DFT results

clean c-TaN(100), distorted, reaction pyridine → C5H4N* + H* (by C-H scission, on the surface's metal atoms), 1.54 nm² cell, gas at 10 Pa; transition-state theory on r2SCAN+rVV10 (remark: this method missed its lab check on sticking probabilities; a structure isn't fully relaxed; assumes that the H is carried off; its electronic state is in doubt; the ideal slab's distortion is peculiar to this cell); log10(net TOF / s⁻¹) at 150 °C, without competing reactions: -1.1; log10(net TOF / s⁻¹) at 250 °C, without competing reactions: 1.8; log10(net TOF / s⁻¹) at 350 °C, without competing reactions: 3.7; log10(net TOF / s⁻¹) at 450 °C, without competing reactions: 4.3
O-MoO2Br*-bearing amorphous MoO3 surface (4.1 OH per nm², representing native MoOx) formed by O-H* + MoO2Br2 → O-MoO2Br* + HBr, reaction MoO2Br* + H2 → MoHOBr(OH)*, 1.46 nm² cell; ωB97M-V//r2SCAN+rVV10 (remark: not checked against measurements; from a constrained structure, not a true saddle; one patch of a glass that a learned potential made; the precursor's own reaction is doubtful; the reference surface relaxed to a lower form); transition-state energy relative to the separated reactants: 1.84 eV
wurtzite-type CoO(0001) surface with a bridging OH coverage of 5.7 nm⁻² (model of the native oxide of Co), H2O adsorbed on a full inhibitor layer of butylphosphonic acid (bound by BuPO3H2 → PC4H10O3* + H*; 2.8 per nm²), 1.40 nm² cell; transition-state theory on rev-vdW-DF2//r2SCAN+rVV10 (remark: r2SCAN+rVV10 missed its lab check on layers' densities and losses; includes a rearrangement of the surface; this method nearly closes the oxide's gap); E_a(molecular desorption, 250 °C) in the Arrhenius rate law: 0.41 eV; log10 of the molecular desorption rate constant in s⁻¹ at 150 °C: 11.7; log10 of the molecular desorption rate constant in s⁻¹ at 250 °C: 12.6
TiN(111) with a full monolayer of O at the next-layer N lattice sites and 1/3 ML H bonded to O, reaction Ru(cymene)(chd) → Ru(cymene)* + chd (with further changes of bonds; Ru(cymene)(chd) = (1,3-cyclohexadiene)(p-cymene)ruthenium), 0.93 nm² cell, gas at 10 Pa; transition-state theory on optB88-vdW//r2SCAN+rVV10 (remark: r2SCAN+rVV10 missed its lab check on sticking probabilities; crowded by its periodic images; other bonds change too; with estimated vibrations); Arrhenius parameter E_a for the rate constant from the adsorbed state at 250 °C: 1.79 eV; log10 of the forward rate constant from the adsorbed state (s⁻¹) at 250 °C: -3.2; log10 of the rate constant of the reverse reaction in s⁻¹ at 250 °C: 6.6; lg of the reactive collision probability at the surface at 250 °C: -8.3
amorphous HfO2 film surface with an areal OH density of 6.7/nm², reaction Hf(NMe2)4 → HfC8H24N4(H)* (in which the surface's O-H bond parts, with what it took from the surface in brackets; Hf(NMe2)4 = tetrakis(dimethylamido)hafnium) at a full inhibitor layer of butyltrihydroxysilane (bound by Si(nBu)(OH)3 + OH* → SiC4H11O3* + H2O; 4.2 per nm²), 1.19 nm² cell; optB88-vdW//r2SCAN+rVV10 (remark: not checked against measurements; from a constrained structure, not a true saddle; one patch of a glass that a learned potential made; the reference layer relaxed to a lower form; the top may be a constrained point on the way into the layer); transition-state energy relative to the separated reactants: 0.08 eV
clean (0001) surface of ruthenium, reaction Ru(tmm)(CO)3 → Ru(tmm)(CO)2* + CO* (Ru(tmm)(CO)3 = tricarbonyl(trimethylenemethane)ruthenium) at a full inhibitor layer of p-toluidine (bound by toluidine → C7H8N* + ½ H2; 1.9 per nm²), less one molecule per cell,, 1.57 nm² cell; rev-vdW-DF2//r2SCAN+rVV10 (remark: not checked against measurements); energy of the adsorbed products relative to the separated reactants: -3.53 eV
clean (110) surface of tungsten, reaction C7H18NSi* + H2O → SiMe3(NEt2) + OH* at a full inhibitor layer of (diethylamino)trimethylsilane (bound by SiMe3(NEt2) → SiC7H18N* + ½ H2; 2.0 per nm²), 1.48 nm² cell; r2SCAN+rVV10; ZPE(TS) − ZPE(separated reactants): 0.07 eV
clean (110) surface of molybdenum, reaction MoO2Cl2 → MoO2Cl* + Cl* at a full inhibitor layer of phenylphosphonic acid (bound by PhPO3H2 → PC6H6O3* + ½ H2; 2.0 per nm²), 1.54 nm² cell, gas at 10 Pa; transition-state theory on r2SCAN+rVV10 (remark: not checked against measurements; an unconfirmed saddle; other bonds change too; the product can fall back, so it assumes a further step that takes 1 s; with estimated vibrations); log10(net TOF / s⁻¹) at 250 °C, without competing reactions: -5.3; log10(net TOF / s⁻¹) at 400 °C, without competing reactions: -4.1; log10(net TOF / s⁻¹) at 550 °C, without competing reactions: -3.4